Task: estimate the HSE06 on r2SCAN geometries result for an O atom (bonded to 2 Ga and 1 Zn; 2.97 Å from the defect) at an O vacancy holding one H (charge +1; as H on metal; the missing O was bonded to 2 In, 1 Ga and 1 Zn; nearest metals In at 2.0 Å, Zn at 2.1 Å, Ga at 2.2 Å, In at 2.8 Å and Zn at 3.2 Å) in InGaZnO4 (amorphous) (remark: such values missed their lab check; a learned potential made the glass).
Answer: ¹⁷O quadrupole coupling C_Q (eQV_zz/h) 3.95 MHz